formula & space group & system & functional & result \\
\hline
ScY2InO6 & R3 & - & DFT-PBE & volume 13.6 Å³/atom \\
GeZr2O6 & Immm & at 4 GPa & DFT-PBEsol & theoretical smallest direct gap 1.060 eV \\